First-principles data

1. cubic intermetallic FeRhIrZn (F-43m): r²SCAN + SOC magnetization due to electron spin 0.94 T
2. cubic Co10SnB3 (cobalt tin boride) (Fm-3m): r²SCAN + SOC magnetization due to electron spin 0.92 T
3. trigonal ZnInMoF6 (zinc indium molybdenum fluoride) (P312): r²SCAN + SOC magnetization due to electron spin 0.23 T
4. cubic intermetallic LuNi4Au (F-43m): r²SCAN + SOC magnetization due to electron spin 0.19 T
5. cubic SnV4Se8 (tin vanadium selenide) (F-43m): r²SCAN + SOC magnetization due to electron spin 0.31 T
6. TiCo4Zn (F-43m): r²SCAN + SOC magnetization due to electron spin 0.87 T
7. VFe5Al4 (P4/mmm): r²SCAN + SOC magnetization due to electron spin 0.25 T
8. cubic Mn2Fe21B6 (manganese iron boride) (Fm-3m): r²SCAN + SOC magnetization due to electron spin 1.62 T
9. ScFe2Si2 (I4/mmm): r²SCAN + SOC magnetization due to electron spin 0.79 T
10. rhombohedral intermetallic La2Fe2Ni15 (R-3m): r²SCAN + SOC magnetization due to electron spin 0.63 T
11. Re3Fe2 (P4132): r²SCAN + SOC magnetization due to electron spin 0.68 T
12. Cs2KGdAt6 (Fm-3m): r²SCAN + SOC magnetization due to electron spin 0.15 T
13. fcc palladium: r²SCAN + SOC magnetization due to electron spin 0.37 T
14. tetragonal intermetallic Ti3Mn2Cu (P4/mmm): r²SCAN + SOC magnetization due to electron spin 0.24 T
15. tetragonal iron palladium (FePd) (P4/nmm): r²SCAN + SOC magnetization due to electron spin 1.45 T; vs expt.: FePd (L1_0, P4/mmm): saturation magnetisation 1.382 T (298 K)
16. cubic intermetallic Y3Co6Ga2 (Im-3m): r²SCAN + SOC magnetization due to electron spin 0.50 T
17. monoclinic intermetallic Ti4VMn (C2/m): r²SCAN + SOC magnetization due to electron spin 0.20 T
18. cubic intermetallic HfFe4In (F-43m): r²SCAN + SOC magnetization due to electron spin 1.19 T
19. tetragonal intermetallic Fe4Ni15Al (P4/mmm): r²SCAN + SOC magnetization due to electron spin 1.19 T
20. jacobsite (manganese ferrite): r²SCAN + SOC magnetization due to electron spin 0.75 T; vs expt.: saturation magnetisation 0.48 T (spinel, 293 K)
21. cubic intermetallic YMgNi4 (F-43m): r²SCAN + SOC magnetization due to electron spin 0.07 T
22. tetragonal intermetallic Ti2FeNi9 (P4/mmm): r²SCAN + SOC magnetization due to electron spin 0.47 T
23. K2CuCl4·2H2O (P42/mnm): r²SCAN + SOC magnetization due to electron spin 0.05 T
24. FeRh3Ga2 (P4/mmm): r²SCAN + SOC magnetization due to electron spin 0.62 T